{"compound": "bulk ZnTe (F-43m) in which 3.12% of the zinc sites are occupied by indium (impurity density 5.6×10²⁰ cm⁻³)", "system": "periodic doping, neutral charge state, lattice vectors held at pristine r2SCAN+rVV10 values, SOC off", "method": "r²SCAN", "remark": "not checked against measurements; its carriers are neither clearly free nor bound", "shift of the valence band edge on doping (aligned at the host's cores) [eV]": 0.001, "spectral weight kept by the valence band edge [%]": 99, "share of the valence band edge on In [%]": 0.4, "spin splitting of the valence band edge (minority minus majority) [eV]": 0.011}
{"compound": "F⁻(aq) with NH₄⁺(aq) cleaving the Si-Si bond of SiH(OH)-Si on an edge of a ten-atom silicon cluster capped with H modelling a (100) surface", "system": "3 additional explicit water molecules, 1 M preassociated etchant, associative pathway", "method": "ωB97M-V/C-PCM//B3LYP-D4", "remark": "this method missed its lab check; B3LYP-D4 and ωB97M-V disagree, so the saddle may be misplaced", "Gibbs energy barrier at 25 °C (largest rise from the reactants or any minimum reached first) [kJ/mol]": 43.6, "log10 of the Eyring rate per bond in s⁻¹ (25 °C, 1 mol/L of preassociated etchant)": 5.1}
{"compound": "monoclinic ZrO₂", "space_group": "P2₁/c", "system": "Cl-C pair (Cl_{O}–C_{O}), q = +3, 3-fold coordinated O site, host O–Zr bond lengths 2.05–2.16 Å", "method": "r²SCAN", "Bader charge of Zr (one atom 1.9 Å from the defect's centre) [e]": 2.53, "Bader charge of Zr (one atom 2.3 Å from the defect's centre) [e]": 2.59, "Bader charge of O (mean over 2 atoms 2.4 Å from the defect's centre) [e]": -1.28, "Bader charge of Zr (one atom 2.6 Å from the defect's centre) [e]": 2.56, "Bader charge of O (one atom 2.6 Å from the defect's centre) [e]": -1.33, "Bader charge of O (mean over 2 atoms 2.9 Å from the defect's centre, the lower in value of 2 sorts there) [e]": -1.33}
{"compound": "amorphous HfO₂ on single-layer WSe₂", "system": "W atom (bonded to 5 Se at 2.49 to 2.53 Å and 2 W at 3.08 Å; 2.5 Å from the defect's centre; 3.2 Å into the monolayer WSe2 from the other interface) at a Se vacancy (charge 0; 1.6 Å into the monolayer WSe2 from the interface) in a stack", "method": "PBEsol ΔSCF on HSE06+D3(BJ) geometries", "remark": "atoms' shifts narrowly missed their lab check; one small model of the interface", "core-level W 4f binding-energy shift (relative to the mean line inside the monolayer WSe2 without the defect) [eV]": -0.03, "initial-state part of the W 4f shift (relative to the mean line inside the monolayer WSe2 without the defect) [eV]": 0.01, "final-state (screening) part of the W 4f shift (relative to the mean line inside the monolayer WSe2 without the defect) [eV]": -0.04}